First-principles data

Formula; Case; Method; Remark; Net spin on all the B atoms [electrons]; Net spin on all the H atoms [electrons]; Net spin on all the N atoms [electrons]; Net spin on all the Si atoms [electrons]
cubic BN; Si–H defect pair (Si_B–H_i), charge +1, spin 1/2, about C3v symmetry; PBEsol on HSE06 geometries; this charge is never the stable one; 0.13; 0.43; 0.40; 0.04